The reaction [C4H9S]* + TiBr4 → Br* + [C4H9S]TiBr3 at a full inhibitor layer of butanethiol (bound by BuSH → C4H9S* + ½ H2; 6.1 per nm²), less one molecule per cell, on bare (111) face of copper (cell footprint 1.48 nm²) was studied in r2SCAN+rVV10, where its Bader charge on the reacting Cu atom in the transition state equals 0.14 e, its Bader charge on the reacting S atom in the transition state equals -0.42 e, its Bader charge on the reacting Ti atom in the transition state equals 1.70 e and its Bader charge on the reacting Br atom in the transition state equals -0.54 e.